With r²SCAN, we obtain for WMo2Ni (I4/mmm, #139) a DOS near E_F (about ±0.2 eV) of 0.853 states/eV per atom and a Fermi velocity averaged over the Fermi surface of 4.027 10⁵ m/s.